Relaxed structures from a DFT study of W on Hf's site near the interface of amorphous HfO2 on amorphous InGaZn4O7

They can include metastable forms and reference structures, such as a clean host or a free molecule. Learned potentials proposed many of the starting structures, and made any amorphous part.

A periodic cell (Ga22Hf79In22O314WZn88, charge +2), relaxed in HSE06:
526
Lattice="11 11 0 -11 11 0 0 0 26.5684" pbc="T T T"
O -6.616 8.597 0.106
O 4.383 8.595 0.101
O -0.056 7.109 0.543
O -0.057 18.107 0.548
O 2.939 6.462 0.626
O 2.939 17.462 0.635
In 1.486 2.51 0.847
In 1.512 13.502 0.832
O -4.24 8.958 0.916
O 6.764 8.958 0.91
O -1.291 9.493 0.887
O -1.291 20.489 0.891
Zn 0.156 10.787 1.043
Zn -3.663 7.096 1.111
Zn -3.669 18.093 1.103
Zn 0.15 21.786 1.053
O -4.84 5.542 1.319
O -4.842 16.537 1.307
Zn -8.142 8.362 1.418
Zn 2.85 8.366 1.398
O -9.134 9.965 1.448
Zn -5.108 12.78 1.427
Zn 5.902 12.779 1.424
O 1.293 15.459 1.438
O 1.295 4.469 1.461
O 1.851 9.958 1.497
O -5.843 10.966 1.514
O 5.16 10.964 1.52
In -3.026 10.498 1.566
In 7.978 10.496 1.572
O -0.125 1.579 2.017
Zn 4.406 6.014 1.95
O -0.118 12.583 2.002
Zn 4.413 17.03 1.962
Zn -0.826 7.917 2.184
Zn 3.317 11.049 2.168
Zn -7.685 11.058 2.162
Zn -0.833 18.91 2.182
O -3.178 12.423 2.271
O 7.824 12.416 2.292
Zn -5.472 9.143 2.505
Zn 5.532 9.15 2.5
O -8.371 12.865 2.473
O 2.64 12.861 2.462
O -5.604 14.224 2.586
O 5.417 14.208 2.604
O -2.102 4.112 2.675
Zn -4.08 4.363 2.696
Ga -1.689 13.348 2.742
O -2.106 15.107 2.676
Zn -4.084 15.359 2.69
Ga -1.693 2.353 2.753
O -2.565 7.228 2.782
O 4.223 7.81 2.839
O -2.574 18.224 2.778
O -6.785 7.808 2.864
Zn 1.477 5.164 3.211
Zn 1.474 16.161 3.185
O 3.456 5.427 3.613
O -3.951 9.943 3.573
O 7.041 9.944 3.576
O 3.454 16.413 3.598
Zn 0.99 1.846 3.721
O 0.118 6.494 3.667
Zn 0.989 12.837 3.706
In -7.258 14.205 3.737
In 3.742 14.21 3.727
O 0.116 17.493 3.657
O -0.738 9.154 3.928
O -0.747 20.156 3.925
O -7.024 10.581 4.019
O 3.985 10.563 4.023
In -1.948 5.684 4.115
In -1.951 16.681 4.112
O 1.738 3.525 4.441
Zn -2.79 8.64 4.4
Zn 8.204 8.635 4.389
Zn -5.221 11.195 4.412
Zn 5.778 11.226 4.398
O 1.729 14.521 4.417
O -1.035 1.877 4.493
Ga 3.644 7.077 4.549
O -1.038 12.865 4.485
O -3.901 4.871 4.619
O 2.191 8.338 4.608
O -3.904 15.867 4.615
Ga 3.613 18.041 4.593
O 2.184 19.348 4.59
Zn -0.864 10.929 4.721
Zn 10.13 10.939 4.7
Ga 0.402 7.936 4.785
Ga 0.402 18.937 4.774
O -5.973 13.068 5.039
O 5.011 13.075 5.046
O -9.729 11.296 5.101
O 1.28 11.302 5.099
Ga -8.269 10.024 5.177
Ga 2.731 10.025 5.182
Zn -4.628 14.358 5.488
Zn 6.364 14.365 5.488
O -2.722 7.18 5.669
O -5.96 7.386 5.698
O 5.049 7.395 5.684
O -2.72 18.177 5.66
Zn 1.043 4.662 5.925
O -0.956 4.942 5.856
Zn 1.052 15.669 5.893
O -0.952 15.943 5.852
Zn -1.433 3.047 6.09
Zn -4.48 6.148 6.056
O -2.079 10.428 6.137
O 8.901 10.457 6.112
Zn -1.429 14.042 6.08
Zn -4.478 17.143 6.058
O 2.376 17.076 6.238
O 2.344 6.064 6.322
O -4.989 10.826 6.404
O 6.007 10.862 6.396
O 0.073 7.926 6.588
O 0.086 18.932 6.581
Ga 1.195 1.322 6.662
Zn 5.352 8.992 6.738
Ga 1.196 12.335 6.655
O -3.224 13.413 6.745
O 7.767 13.432 6.749
Zn -5.671 8.945 6.827
Zn -6.314 12.297 6.767
Zn 4.671 12.326 6.782
O 0.459 2.961 6.939
O -7.722 9.489 6.896
O 3.289 9.509 6.9
Ga -3.316 11.497 6.949
Ga 7.679 11.527 6.947
O 0.464 13.975 6.923
O -5.618 15.522 6.898
O 5.374 15.518 6.893
In -1.535 6.547 7.307
In -1.529 17.547 7.3
Zn -0.835 20.569 7.314
Zn -0.825 9.553 7.383
O -8.129 12.115 7.404
O 2.858 12.137 7.425
Zn 3.716 5.294 7.465
Zn 3.723 16.325 7.458
Zn 2.024 18.666 7.539
Zn 1.971 7.633 7.57
O 0.158 0.251 7.746
O 0.175 11.249 7.741
O -3.348 5.527 8.011
O -3.342 16.515 7.998
O 6.332 8.344 8.346
O -4.699 8.334 8.429
In -4.384 14.65 8.413
In 6.593 14.681 8.425
Ga -8.314 10.444 8.492
Ga 2.656 10.457 8.483
O -5.725 13.018 8.5
O 5.24 13.052 8.521
Zn 0.666 3.868 8.724
O -0.306 5.552 8.712
Zn 0.644 14.887 8.708
O -0.311 16.58 8.73
O -1.652 19.399 8.702
O -1.592 8.376 8.787
O -3.28 11.245 8.759
O 7.698 11.272 8.758
O 3.523 17.878 8.774
O 2.63 4.14 8.897
O 3.513 6.89 8.864
O 1.498 9.051 8.898
O 2.601 15.159 8.931
O 1.511 20.056 8.901
Zn -7.644 13.351 9.178
Zn 3.318 13.369 9.213
Zn 4.628 8.37 9.444
Ga 0.292 0.909 9.469
Ga 0.263 11.918 9.459
In -4.257 6.504 9.6
O -6.766 10.247 9.616
O 4.201 10.267 9.607
Zn -5.195 11.503 9.575
Zn 5.748 11.549 9.602
In -4.249 17.458 9.592
Zn -6.412 8.31 9.663
In 7.663 9.351 9.782
O -8.905 11.787 9.831
O -0.31 13.588 9.814
O -0.236 2.58 9.875
In -3.259 9.343 9.853
O 2.06 11.778 9.851
O -5.624 15.904 10.046
O 5.374 15.944 10.072
In -0.147 19.912 10.178
In -0.046 8.928 10.322
In 3.331 5.497 10.424
Ga -0.742 5.915 10.42
O -0.866 10.882 10.413
O 10.149 10.865 10.397
Zn -2.696 12.362 10.442
Zn 8.254 12.356 10.438
O -3.604 14.127 10.412
O 7.36 14.122 10.409
In 3.325 16.557 10.424
Ga -0.719 16.916 10.458
O 6.059 7.984 10.837
O -2.561 6.114 10.871
O -4.746 8.06 10.942
O -2.563 17.112 10.875
O -6.904 13.131 11.026
O 0.537 7.073 11.097
O -4.039 11.013 11.11
O 6.897 10.993 11.096
O 4.044 13.14 11.071
O 0.46 18.175 11.081
Zn -5.4 14.366 11.357
Zn 5.555 14.378 11.368
O -1.971 8.864 11.535
In -7.572 11.043 11.514
In 3.344 11.019 11.536
O -2.103 19.871 11.455
Zn -2.575 4.266 11.61
O -7.237 7.349 11.581
Zn -2.554 15.273 11.641
O -0.57 4.56 11.715
O -0.533 15.572 11.721
Zn -0.225 2.638 11.829
Zn -0.23 13.635 11.768
O 1.609 9.835 11.94
O -9.315 9.951 11.968
Zn 2.032 19.064 12.04
O 2.322 4.616 12.074
O 3.736 6.89 12.103
Zn 2.125 8.023 12.166
Zn 9.412 10.601 12.219
O 2.416 15.754 12.159
Zn -1.525 10.63 12.283
O -1.891 12.612 12.333
O 9.098 12.597 12.291
Zn -8.223 13.708 12.377
Zn 2.726 13.738 12.4
Zn -2.697 7.377 12.523
Ga 5.204 7.954 12.544
Zn -2.677 18.374 12.521
Ga -5.808 8.054 12.579
O 4.71 9.726 12.576
O -6.208 9.871 12.653
Zn 0.598 5.649 12.836
Zn 6.359 10.785 12.943
Zn -4.51 10.828 12.97
O 1.03 12.863 12.976
Zn 0.592 16.512 13.071
O 1.027 1.949 13.155
O -5.885 15.025 13.185
O 5.144 15.007 13.208
O -4.463 7.047 13.427
O 6.562 7.032 13.409
O -7.284 12.087 13.447
O -2.811 4.085 13.536
Zn 3.528 5.272 13.545
O 3.739 11.922 13.474
Zn -9.934 10.874 13.601
O -2.816 15.136 13.568
Zn 1.079 10.872 13.715
O 1.471 18.223 13.69
O -1.377 6.592 13.837
O 1.424 7.167 13.752
O 6.519 12.607 13.789
O -4.396 12.655 13.836
Ga 8.243 13.253 13.845
Zn 3.485 15.981 13.822
Zn -4.505 5.104 13.943
O -0.767 9.979 13.941
Ga -2.664 13.312 13.904
O -1.419 17.695 13.871
O -0.762 21.011 13.855
Zn -4.515 16.097 14.003
O -3.774 9.607 14.313
O 7.187 9.596 14.296
Zn -0.226 19.156 14.302
Zn -0.26 8.106 14.362
O 2.914 14.152 14.42
O 2.879 3.233 14.454
O -6.505 8.214 14.624
Zn -6.918 10.333 14.587
Zn 4.085 10.26 14.614
O -0.058 15.319 14.633
O -0.055 4.032 14.736
O 4.553 8.219 14.742
Hf 4.792 13.213 14.707
Hf -6.123 13.271 14.673
O 2.201 9.722 14.894
O -8.841 9.909 14.961
Hf 1.069 13.672 15.007
W 1.228 2.79 15.052
O 9.218 12.471 15.177
O -1.602 12.603 15.225
Hf -1.771 5.229 15.31
Hf -1.71 16.299 15.345
O 3.092 5.765 15.394
Hf 2.6 7.738 15.418
Hf 8.778 10.336 15.388
Hf 2.589 18.753 15.362
Hf -4.445 7.868 15.517
Hf 6.542 7.898 15.504
Hf -2.2 10.298 15.451
O 3.043 16.797 15.516
O -3.714 5.891 15.584
O 0.989 11.83 15.612
O -3.742 16.949 15.636
O 0.899 1.176 15.675
O -6.206 11.713 15.985
O 4.794 11.674 16.043
O -5.895 14.794 16.025
O -2.49 8.319 16.105
O 5.029 14.782 16.052
O 0.665 18.915 16.1
O -2.485 19.372 16.127
O -2.852 3.724 16.189
O 0.667 7.919 16.152
O -2.802 14.804 16.23
O 7.568 11.384 16.632
O -3.418 11.486 16.554
O -0.643 21.027 16.567
O 1.808 3.41 16.698
O -0.727 9.956 16.747
O 1.793 14.308 16.808
Hf -9.631 10.266 16.92
Hf 1.332 10.254 16.901
O -1.203 5.977 17.034
O 5.246 6.464 17.035
O -5.585 6.599 16.977
O -5.121 9.13 16.965
O -8.073 8.778 17.143
O 5.903 9.044 17.062
O -1.17 17.048 17.129
Hf 3.465 4.787 17.161
O 2.942 8.787 17.168
Hf -2.245 13.114 17.234
Hf 8.718 13.061 17.212
Hf 3.338 15.638 17.197
Hf -4.415 4.704 17.357
Hf -4.391 15.724 17.384
Hf -0.818 7.94 17.535
Hf -0.849 19.04 17.457
Hf -5.141 11.087 17.657
Hf 5.844 11.053 17.707
O -0.763 3.488 18.017
O -9.049 11.789 18.009
O 1.918 11.693 18.109
O -0.763 14.528 18.068
Hf -6.498 7.924 18.164
Hf 4.473 7.933 18.201
O -0.884 1.006 18.322
O -0.861 12.039 18.319
O 7.234 13.839 18.313
O -3.772 13.858 18.314
O 2.944 6.295 18.366
O 3.01 17.265 18.385
Hf 0.886 13.306 18.526
O -6.109 15.265 18.511
O 4.89 15.293 18.503
Hf 0.837 2.308 18.567
O 0.467 20.334 18.588
O -3.312 5.789 18.691
O 0.505 9.228 18.675
O -3.325 16.837 18.727
O -2.202 8.645 18.93
O -6.282 9.889 18.931
O -2.181 19.662 18.937
O 4.7 9.895 18.992
O -3.549 11.267 19.023
O 2.28 3.825 19.117
O 7.432 11.26 19.086
Hf -1.451 5.088 19.169
O 0.139 6.629 19.163
O -5.931 12.486 19.19
O 5.092 12.504 19.222
O 2.322 14.834 19.177
Hf -1.447 16.131 19.197
O 0.276 17.829 19.322
Hf -1.695 10.611 19.582
Hf 9.29 10.616 19.621
O -5.371 7.44 19.83
O 5.62 7.431 19.843
Hf 1.762 5.665 20.096
Hf -6.861 14.216 20.074
Hf 4.194 14.263 20.101
Hf 1.815 16.673 20.128
Hf -3.337 7.701 20.308
Hf 7.654 7.7 20.296
Hf -3.837 12.996 20.312
Hf 7.189 13.001 20.338
O -2.351 3.6 20.365
O -2.383 14.653 20.365
Hf 1.056 19.766 20.393
O 0.595 1.974 20.517
Hf 1.136 8.911 20.499
Hf -6.659 10.963 20.539
O 0.592 13.05 20.522
O -8.624 10.308 20.57
O 2.406 10.422 20.644
Hf 4.368 11.021 20.586
O -0.082 4.633 20.749
O 2.686 7.559 20.681
O -0.089 15.683 20.746
O 2.69 18.548 20.728
O -2.063 12.141 20.836
O -2.063 6.368 20.932
O 8.948 12.116 20.891
O -2.046 17.406 20.934
O -0.168 10.397 21.044
O -0.155 21.318 21.039
O -5.157 14.405 21.097
O 5.899 14.441 21.113
O 3.469 4.912 21.181
O -7.7 12.655 21.153
O 3.343 12.735 21.179
O 3.522 15.946 21.237
O -2.671 9.522 21.276
O 8.316 9.513 21.294
O -4.873 11.525 21.424
O 6.141 11.552 21.482
Hf -1.021 2.736 21.605
Hf -1.051 13.757 21.576
Hf -6.313 7.379 21.687
Hf 4.68 7.401 21.687
O -6.293 9.441 21.871
O 4.714 9.454 21.889
Hf -9.433 11.707 21.866
Hf 1.574 11.853 21.88
O -0.065 7.957 22.031
O -0.055 18.952 22.061
O -4.297 7.99 22.162
O 6.699 7.974 22.166
O 1.358 5.9 22.314
O 1.375 16.876 22.344
Hf -0.831 5.89 22.481
Hf -0.82 16.904 22.487
O -5.255 5.89 22.636
O 5.703 5.878 22.616
O -3.178 13.55 22.648
Hf -4.415 10.044 22.707
Hf 6.594 10.03 22.724
O 7.841 13.555 22.678
O 1.67 3.175 22.933
Hf -1.099 9.871 22.867
O 1.66 14.114 22.911
Hf -1.103 20.856 22.876
O -0.18 1.125 22.957
O -9.445 9.713 23.007
O 1.516 9.691 22.971
O -0.188 12.149 22.979
Hf -4.51 15.068 22.96
Hf 6.514 15.076 22.996
Hf 2.878 4.612 23.131
O -0.733 3.943 23.218
O -0.74 14.945 23.209
Hf 2.864 15.567 23.158
O 3.548 7.298 23.358
O -2.758 16.492 23.431
O 3.579 18.316 23.377
Hf 1.547 18.678 23.442
O -2.747 5.487 23.457
Hf 1.512 7.669 23.452
O -2.724 10.894 23.542
O 8.279 10.879 23.563
O -6.425 14.469 23.617
O 4.587 14.468 23.63
O -2.16 8.271 23.781
O -8.623 11.947 23.78
O 2.457 11.909 23.753
O -2.162 19.26 23.783
Hf -3.898 7.091 24.104
Hf -3.902 18.079 24.106
O -5.285 11.599 24.221
O 5.716 11.595 24.256
Hf 0.501 2.447 24.514
O -0.066 6.721 24.47
O -4.935 8.906 24.491
O 6.063 8.899 24.496
Hf 0.446 13.473 24.529
O -0.048 17.726 24.473
Hf -3.286 12.496 24.645
Hf 7.739 12.494 24.659
O 2.418 5.678 24.824
O -0.244 9.695 24.77
O 2.438 16.665 24.828
O -0.248 20.69 24.774
Zn -1.889 4.133 24.913
Hf -6.951 12.865 24.855
Hf 4.064 12.855 24.866
O -3.863 14.569 24.945
Zn -1.92 15.156 24.898
Hf -9.172 10.411 25.014
Hf 1.828 10.421 24.976
O 7.156 14.559 24.98
O -1.479 2.089 25.122
O -1.512 13.109 25.139
O -5.404 6.11 25.246
O 5.584 6.112 25.236
O 2.132 8.412 25.256
O 2.123 19.391 25.266
Hf 3.887 7.143 25.449
Hf -7.102 7.137 25.46
O 2.354 13.916 25.525
O 2.374 2.909 25.565
O -0.035 4.098 25.741
Hf -1.16 8.104 25.651
O -0.063 15.13 25.727
Hf -1.154 19.094 25.65
O -7.343 11.014 25.761
O 3.643 11.018 25.792
O -2.82 7.014 25.911
O -2.817 17.995 25.906
O 0.817 0.883 26.048
O 0.816 11.887 26.028
Hf -5.452 10.168 26.067
Hf 5.544 10.172 26.073
O -3.728 11.368 26.299
O 7.271 11.381 26.319
Zn -5.117 15.392 26.259
Zn 5.888 15.396 26.274
Hf 1.075 5.63 26.397
O -5.91 13.591 26.375
O 5.069 13.607 26.397
Hf 1.076 16.64 26.387
